At the AM05 level, 2H-YCuO2 (P63/mmc) (biaxial ε∥ = -0.5%, (0001) plane) shows a calculated Eg (direct) of 2.725 eV.
At the MACE-MPA-0 (machine-learned potential) level, Zr2RuSi2 (Immm) shows a ΔHf of -0.9 eV per atom.
According to SevenNet-0 (machine-learned potential), GaPOS3 (P1) (+1.2% uniaxial strain parallel to [001]) has an energy difference ΔE with respect to the unstrained lattice of 0.263 meV per atom and a uniaxial stress (tension positive) of 0.325 GPa.
According to HSE06, Cd2Ge2AsP2Sb (C2) has a calculated Eg (direct) of 0.835 eV.
At the r2SCAN level, c-Zr3N4 (I-43d) (-0.5% biaxial strain in the (110) plane) shows a lowest zone-center optical phonon frequency (negative if imaginary) of 128.6 cm⁻¹.
According to HSE06, PtAu5 (Cmmm) has a DOS near EF (about ±0.2 eV) of 0.229 states/eV per atom.
At the PET-MAD-S 1.6 (machine-learned potential) level, BaHOAt (C2/m) shows a Debye characteristic temperature from elastic data of 113.9 K.
At the r2SCAN level, ordered Ga0.75Al0.25P0.25As0.75 (Pmm2) (biaxial ε∥ = +0.5%, (001) plane) shows a calculated Eg (direct) of 1.499 eV.
At the PBEsol level, ordered SrSi1.5Ge0.5O5 (P-1) (remark: doubtful) shows a directional harmonic mean hole mass ⟨1/mh*⟩⁻¹ of 2.422 m_e.
At the r2SCAN level, CaAl2ZrO6 (R3) (remark: without LO-TO splitting) shows a highest optical phonon frequency at Γ of 758 cm⁻¹.
At the LDA level, PbSr3S4 (P4/mmm) shows a bulk modulus of 60 GPa.
According to r2SCAN, BaTl2S4 (Cccm) has a ΔHf of -0.9 eV per atom.
At the PET-OMat-S (machine-learned potential) level, ordered Cd0.25Mg0.75O (R3m) shows a polycrystalline shear modulus in the Voigt-Reuss-Hill approximation of 41.18 GPa, a Hill Young's modulus EH of 109.3 GPa, a single-crystal elastic constant C11 of 165.6 GPa, a single-crystal elastic constant C12 of 72.53 GPa, a single-crystal elastic constant C13 of 65.05 GPa and a single-crystal elastic constant C33 of 216.3 GPa.
At the SCAN level, wurtzite silicon carbide (+1.6% [1-100] uniaxial strain, lateral dimensions fixed) shows an energy difference ΔE with respect to the unstrained lattice of 4.263 meV per atom and a uniaxial stress (tension positive) of 8.288 GPa.
According to LDA, AuGaS2 (R-3m) has a directional harmonic mean hole mass ⟨1/mh*⟩⁻¹ of 0.520 m_e, a polycrystalline shear modulus in the Voigt-Reuss-Hill approximation of 23.77 GPa, a Hill Young's modulus EH of 65.55 GPa, a single-crystal elastic constant C11 of 109.7 GPa and a single-crystal elastic constant C12 of 46.67 GPa.
According to MACE-MPA-0 (machine-learned potential), Ba2SrH3O3Br3 (R3) has a polycrystalline transverse sound velocity of 1.430 km/s and a Debye characteristic temperature from elastic data of 171.0 K.